1. SrPd2F6 in C2/m, no. 12: HSE theoretical band gap of the monolayer 2.67 eV
2. IrWSe4 in Cm, no. 8: HSE theoretical band gap of the monolayer 1.39 eV
3. tungsten difluoride dioxide in Cmcm, no. 63: r2SCAN+rVV10 theoretical band gap of the monolayer 3.19 eV, theoretical smallest direct gap of the isolated layer 4.47 eV, theoretical single-layer band gap including spin-orbit interaction 3.00 eV
4. MnPSe3 in R-3: r2SCAN+rVV10 theoretical band gap of the monolayer 1.70 eV, theoretical smallest direct gap of the isolated layer 1.71 eV
5. TaO2Br in Cmcm: HSE theoretical band gap of the monolayer 2.85 eV
6. Pd3As2S8 in P-3m1, no. 164: HSE theoretical band gap of the monolayer 2.55 eV
7. Gd2SiI2 in P-3m1, no. 164: HSE theoretical band gap of the monolayer 0.48 eV
8. EuRe2O8 in P-3m1, no. 164: HSE theoretical band gap of the monolayer 1.29 eV